compound	system	theory	remark	adsorption energy of the reactant before it reacts (negative values mean binding) [eV]	reaction energy relative to the separated reactants [eV]
otherwise hydrogen-terminated Si(001) 2x1 surface	reaction GeH4(g) → GeH3* + H* (dissociative adsorption) at neighbouring atoms of two dimers in one row (bare Si and bare Si), surface supercell of 2.36 nm²	HSE06-D3(BJ)//r2SCAN+rVV10	not checked against measurements	-0.23	-2.74